When the gas-phase dissociation ZrCl4(NCMe) → ZrCl4 + MeCN (NCMe: acetonitrile) is calculated with B2GP-PLYP-D3(BJ)//ωB97X-D3(BJ) (remark: not checked against measurements), the energy required to break the bond at T = 0 K is 0.78 eV.
We ran harmonic transition-state theory on RPBE//rev-vdW-DF2 on the decomposition of surface-bound CH3CHC(O)CHC to surface-bound CH3CC(O)CHC and hydrogen adatom on Ru(0001) and found that its decadic logarithm of the forward rate coefficient in s⁻¹ at 200 °C is 6.4, its decadic logarithm of the forward rate coefficient in s⁻¹ at 300 °C is 7.7, its decadic logarithm of the forward rate coefficient in s⁻¹ at 400 °C is 8.6 and its log10 of the reverse rate constant in s⁻¹ at 300 °C, per site at unit coverages is 6.5.
When the reaction HI(g) → I(surface) + 1/2 H2(g) on initially bare NiSi(010), in the setting Pnma, whose b is the shortest axis, after adsorbing 3.5 I per nm² (1.13 nm² cell) is calculated with r2SCAN+rVV10 (remark: not checked against measurements; a rebuilt layer, which a real surface needn't reach; the starting surface has a lower form), the mean energy of reaction for building up this coverage from zero is -1.68 eV.
We ran r2SCAN-D4/SMD//B3LYP-D4 on the aqueous cleavage of the Si-Si bond of SiH-Si across the dimer of a nine-atom cage cut from Si(100) and capped with H (a cluster model of silicon) by HF2⁻ (3 further explicit waters, etchant at 1 mol/L, associative path) (remark: this method missed its lab check) and found that its G_rel of the reactant complex (RC) at 25 °C, with the infinitely separated reactants set to zero is 28.6 kJ mol⁻¹, its first transition-state free energy referenced to the reactants at infinite separation (silicon–fluorine bond formation, 25 °C) is 73.0 kJ mol⁻¹, its ΔG of the first intermediate (adduct) vs. separated reactants at 25 °C is 62.5 kJ mol⁻¹, its Gibbs free energy change at 25 °C from the separated reactants to the second intermediate, with the bond broken and a new group bonded to the central atom is 68.6 kJ mol⁻¹, its Gibbs free energy change at 25 °C from the isolated reactants to the third transition state (transfer of hydrogen) is 69.9 kJ mol⁻¹ and its Gibbs free energy change from the separated reactants to the product complex at 25 °C is -46.4 kJ mol⁻¹.
When a vacancy of Hf next to a vacancy of O in HfO2 [Pca21] (charge -1, spin 1/2, on the O site with 3 Hf at a mean 2.10 Å, about C1 symmetry, nucleus: Hf with 8 O at 2.05 to 2.71 Å, 2.71 Å from the atom with the most spin) is calculated with hybrid DFT (HSE06) (remark: this charge is never the stable one; the electron may be partly the host's own; the isotropic part lacks core polarization), the ¹⁷⁷Hf HFC principal value Aii (lowest in magnitude) is -7.38 MHz, the principal component of A(¹⁷⁷Hf) with the second-largest magnitude is -7.99 MHz and the ¹⁷⁷Hf A-tensor eigenvalue of largest magnitude is -8.89 MHz.
When an O atom (of a hydroxyl; neighbours In at 2.12 Å (which has 6 O), In at 2.20 Å (6 O), In at 2.38 Å (6 O); H at 0.984 Å; 0.98 Å from the defect) at interstitial H (charge +1; as a hydroxyl; nearest metals In at 2.7 Å, In at 2.7 Å, In at 2.8 Å, In at 3.0 Å and In at 3.1 Å) in amorphous mixed oxide of indium, gallium and zinc in the atomic proportions 4:1:1 (1 eV broadening, energy scale calibrated to ZnO's measured peak) is calculated with LAK with a full core hole on r2SCAN geometries (remark: not checked against measurements; a learned potential made the glass; the structure isn't a minimum in HSE06; includes a lasting rearrangement of the glass), the O K-edge XAS peak cross-section (1st of 2 peaks) is 1.34 Mb and the oxygen K-edge photoabsorption cross section at peak 2 of 2 is 0.46 Mb.
When Zn on the Ge site in alpha-quartz GeO2 [P3_121] (in the growth that favours it most, with chemical potentials relative to the elements of -2.55 eV for Zn and -3.08 eV for Ge) is calculated with r2SCAN with HSE06 band edges + a polaron self-interaction correction (remark: not checked against measurements), the formation energy E_f of the defect with charge -1 for a Fermi level at the top of the valence band is 6.91 eV.
When the isolated neutral Zn–Nb diatomic system (lowest electronic state found, classical scattering by the repulsive part of the potential, by centre-of-mass energy) is calculated with scalar-relativistic Hartree-Fock (remark: not checked against measurements), the transport cross-section σtr at E = 100 eV is 4.18 Å², the transport cross-section σtr at E = 300 eV is 2.54 Å², the transport cross-section σtr at E = 1000 eV is 1.40 Å² and the transport cross-section σtr at E = 3000 eV is 0.755 Å².
When Ag on the Ga site in monoclinic InGaZnO4 [P2/m] (with its cations ordered, net spin 0 μB at charge 0 and 1 μB at charge -1) is calculated with DFT (r2SCAN) (remark: such values missed their lab check), the E_rel (q = 0, from the q = -1 geometry) is 0.68 eV, the Huang–Rhys factor in charge state 0, starting from the geometry of charge state -1 is 14, the ħω_eff, charge state q = 0, along the 0/-1 configuration coordinate is 40 meV, the E_rel (q = -1, from the q = 0 geometry) is 0.79 eV, the Huang–Rhys factor in charge state -1, starting from the geometry of charge state 0 is 17 and the ħω_eff, charge state q = -1, along the 0/-1 configuration coordinate is 39 meV.
When the gas-phase reaction e + C2H3Cl → CH2⁺ + CHCl + 2e (parent molecule: chloroethylene) is calculated with ωB97M-V//ωB97X-D3(BJ) (remark: a ground state's spin is unsure), the 0 K thermochemical limit for the reaction is 17.30 eV.
We ran r2SCAN+rVV10 on one CH4 molecule in SiO2 in the amorphous state (at one cell's lowest site, centred 3.51 Å from the nearest atom of the undisturbed glass, closest contact H to O 2.87 Å, at rest) (remark: a learned potential made the glass) and found that its atoms-in-molecules (AIM) net molecular charge is 0.00 e, its maximum intramolecular bond length d_max is 1.093 Å, its maximum displacement d_max of any glass atom is 0.01 Å and its glass strain energy is 0.00 eV.
We ran LC-ωPBE-D3(BJ)/SMD//B3LYP-D4 on the splitting of the B(OH)2-OSi(OH)3 cluster (borosilicate glass model) at its B-O linkage by HF with H3O⁺ participation in aqueous medium (3 further explicit waters, etchant at 1 mol/L, its parts already together, associative path) (remark: this method missed its lab check) and found that its G_rel of the reactant complex (RC) at 25 °C, with the infinitely separated reactants set to zero is 27.2 kJ mol⁻¹, its ΔG‡(TS1) vs. separated reactants (B–F formation + H transfer, 25 °C) is 49.6 kJ mol⁻¹, its ΔG of the first intermediate (adduct) vs. separated reactants at 25 °C is 17.5 kJ mol⁻¹, its Gibbs free energy change from the separated reactants to the second intermediate, an adduct, at 25 °C is 6.3 kJ mol⁻¹, its free energy of TS3 with respect to the isolated reactants at 25 °C for B–O bond cleavage with 2 hydrogen transfers is 51.6 kJ mol⁻¹ and its Gibbs free energy change from the separated reactants to the product complex at 25 °C is 31.5 kJ mol⁻¹.